compound & space group & case & theory & remark & result \\
\hline
Zr₅Ge₃ & P6₃/mcm & Sn replacing Ge, 16.7% Sn doping & DFT (PBEsol) & - & DOS near EF (about ±0.4 eV) 0.528 states/eV per atom \\
wolframite-type indium orthotantalate(010) surface & - & 17.4 Å thin film & PW91 & - & ionization potential 7.0 eV \\
plumbous bromide & Pnma & two-dimensional structure, thickness of 3 layers & DFT-LDA & - & conduction band minimum below the vacuum level 4.7 eV \\
Sr₂PdO₃ & Immm & - & GLLB-SC & - & calculated bandgap energy 1.0 eV \\
AuCuAl₄ & I422 & - & PET-OMAD-S (machine-learned potential) & - & bulk elastic modulus 107 GPa \\
HfTiN₂(110) surface & P4/mmm & 4.4 Å thin film & RPBE & doubtful: it includes the strain energy of another functional's geometry & surface energy per unit area 1.1 J/m2 \\
In3Ga2AlN6 & P3m1 & neutral Ga-on-In antisite (site 1 of 3), 36-atom cell & DFT (PBEsol) & - & calculated maximum bandgap in the neighbourhood of the Fermi energy 0.274 eV; calculated HOMO-LUMO energy gap ΔEHL 0.274 eV \\
LiCuCl₂(11-20) surface & P3m1 & 7.8 Å thin film & PBEsol+D3(BJ) & - & ionization potential 4.7 eV \\